First-principles data

Compound, Space group, Functional, Result
Mg2AsPO7, Cm, DFT-r2SCAN, mean Bader basin volume (Mg) 4.9 Å³; mean Bader basin volume (As) 6.8 Å³; mean Bader basin volume (P) 2.7 Å³; mean Bader basin volume (O) 14.8 Å³
Ta5Ga2As, Fmmm, DFT-r2SCAN, mean Bader basin volume (Ta) 16.1 Å³; mean Bader basin volume (Ga) 16.3 Å³; mean Bader basin volume (As) 18.9 Å³